According to DFT (PBEsol), LaCu3Ge [Cm, no. 8] has a ⟨d⟩ from the Cu site to its 5 NNs of 2.505 angstrom.